| Crystal | Symmetry | Theory | Remark | Energy of mixing from LiH3O2 and LiH3S2 in the C2/m structure [meV/atom] |
|---|---|---|---|---|
| H₆Li₂O₃S | Amm2, no. 38 | PBEsol+D3 | doubtful: it includes the strain energy of another functional's geometry | 4.098 |
| Li2H6S3O | Cm | r²SCAN+D3(BJ) | doubtful: the cell and its end members may not have kept one structure | 57.62 |